InB4PSbAs3 (P1) was studied in GGA-PBEsol, where its mean electronic dielectric constant ε_∞ equals 13.31 and its long-wavelength refractive index n_∞ averaged over polarisation directions equals 3.649.
Within GGA-PBEsol, Sn3PtS7Se (R3m, No. 160) (remark: doubtful) is found to have a mean electronic dielectric constant ε_∞ of 8.300, a κ_l,avg (300 K) of 7.921 W m⁻¹ K⁻¹, a κ_ph(300 K) perpendicular to the c axis of 6.743 W m⁻¹ K⁻¹, a lattice thermal conductivity κ_L along c at room temperature of 10.28 W m⁻¹ K⁻¹, a mean κ_lat of the monoisotopic crystal at room temperature of 8.063 W m⁻¹ K⁻¹ and a long-wavelength refractive index n_∞ averaged over polarisation directions of 2.881.
Within r²SCAN, TiZrSr2N4 (P4mm, No. 99) (lattice parameters set to Ba2ZrTiN4 values) (remark: doubtful: two programs disagree under PBEsol) is found to have a mean electronic dielectric constant ε_∞ of 6.622 and a long-wavelength refractive index n_∞ averaged over polarisation directions of 2.573.
Within GGA-PBEsol, SnIn2ZnO6 (R3, No. 146) (uniaxial strain ε = -1.2% along [0001]) (remark: doubtful) is found to have a mean electronic dielectric constant ε_∞ of 5.011 and a long-wavelength refractive index n_∞ averaged over polarisation directions of 2.239.
ZnMgNaKP2 (Pmm2, No. 25) was studied in r²SCAN, where its mean electronic dielectric constant ε_∞ equals 6.639 and its long-wavelength refractive index n_∞ averaged over polarisation directions equals 2.577.
Pd2Rb3KH4 (Amm2, No. 38) was studied in EV93, where its mean electronic dielectric constant ε_∞ equals 4.548 and its long-wavelength refractive index n_∞ averaged over polarisation directions equals 2.132.
Within GGA-PBEsol, CaBi2O6 (P-31m) (remark: doubtful) is found to have a mean electronic dielectric constant ε_∞ of 4.771 and a long-wavelength refractive index n_∞ averaged over polarisation directions of 2.184.
Within GGA-PBEsol, Ca2HgZnTe4 (R3m) (remark: doubtful) is found to have a mean electronic dielectric constant ε_∞ of 7.789 and a long-wavelength refractive index n_∞ averaged over polarisation directions of 2.791.
Within EV93, Hg2BeMgS4 (I-42m, No. 121) is found to have a mean electronic dielectric constant ε_∞ of 6.058 and a long-wavelength refractive index n_∞ averaged over polarisation directions of 2.461.
Ga2AlAs2P (Cm) was studied in GGA-PBEsol (remark: doubtful), where its mean electronic dielectric constant ε_∞ equals 10.97 and its long-wavelength refractive index n_∞ averaged over polarisation directions equals 3.312.
ZnSc2SnN4 (I-4) was studied in r2SCAN+D3(BJ), where its mean electronic dielectric constant ε_∞ equals 6.185, its long-wavelength refractive index n_∞ averaged over polarisation directions equals 2.487 and its extraordinary minus ordinary refractive index equals 0.003.
SnIn2S5 (P1, No. 1) was studied in GGA-PBEsol, where its mean electronic dielectric constant ε_∞ equals 5.946 and its long-wavelength refractive index n_∞ averaged over polarisation directions equals 2.438.
TaScCaBaO6 (F-43m, No. 216) was studied in DFT-LDA, where its mean electronic dielectric constant ε_∞ equals 4.936, its long-wavelength refractive index n_∞ averaged over polarisation directions equals 2.222 and its extraordinary minus ordinary refractive index equals 0.000.
Within GGA-PBEsol, MgGa2Se4 (P-42m) (remark: doubtful) is found to have a mean electronic dielectric constant ε_∞ of 6.976, a κ_l,avg (300 K) of 8.117 W m⁻¹ K⁻¹, a κ_ph(300 K) perpendicular to the c axis of 9.909 W m⁻¹ K⁻¹, a lattice thermal conductivity κ_L along c at room temperature of 4.532 W m⁻¹ K⁻¹, a mean κ_lat of the monoisotopic crystal at room temperature of 8.386 W m⁻¹ K⁻¹ and a long-wavelength refractive index n_∞ averaged over polarisation directions of 2.641.
Zn5MgGeO8 (Immm, No. 71) was studied in GGA-PBEsol, where its mean electronic dielectric constant ε_∞ equals 4.456 and its long-wavelength refractive index n_∞ averaged over polarisation directions equals 2.111.
RbScO2 (P63/mmc, No. 194) was studied in PBEsol+U (remark: doubtful), where its mean electronic dielectric constant ε_∞ equals 4.100 and its long-wavelength refractive index n_∞ averaged over polarisation directions equals 2.025.
Within r2SCAN+D3(BJ), orthorhombic zinc germanium nitride (Pna21, No. 33) is found to have a mean electronic dielectric constant ε_∞ of 5.516 and a long-wavelength refractive index n_∞ averaged over polarisation directions of 2.349. In experiments on ZnGeN2 (Pna21), the refractive index is 2.46 (film, at 632.8 nm, along c, ellipsometry).
Ga2TaAsO8 (Cmmm) was studied in EV93, where its mean electronic dielectric constant ε_∞ equals 4.677 and its long-wavelength refractive index n_∞ averaged over polarisation directions equals 2.163.
Within GGA-PBEsol, TiZrNa2RbCsO6 (Amm2, No. 38) is found to have a mean electronic dielectric constant ε_∞ of 3.422 and a long-wavelength refractive index n_∞ averaged over polarisation directions of 1.850.
AlAuSeS (P-1, No. 2) was studied in GGA-PBEsol (remark: doubtful), where its mean electronic dielectric constant ε_∞ equals 9.888 and its long-wavelength refractive index n_∞ averaged over polarisation directions equals 3.144.
ilmenite-type calcium metaplumbate was studied in DFT-LDA, where its mean electronic dielectric constant ε_∞ equals 4.762, its long-wavelength refractive index n_∞ averaged over polarisation directions equals 2.182, its extraordinary minus ordinary refractive index equals -0.172 and its lowest optical-branch frequency at the BZ center (negative for an imaginary mode) equals 105.2 cm-1.
Within GGA-PBEsol, Li3SbSe2Te2 (Cmm2, No. 35) (remark: doubtful) is found to have a mean electronic dielectric constant ε_∞ of 4.771 and a long-wavelength refractive index n_∞ averaged over polarisation directions of 2.184.
Zn4TeSe3 (Cm, No. 8) was studied in GGA-PBEsol (remark: doubtful), where its mean electronic dielectric constant ε_∞ equals 6.614 and its long-wavelength refractive index n_∞ averaged over polarisation directions equals 2.572.
Li2GeI4 (C2/m, No. 12) was studied in r²SCAN, where its mean electronic dielectric constant ε_∞ equals 5.410 and its long-wavelength refractive index n_∞ averaged over polarisation directions equals 2.326.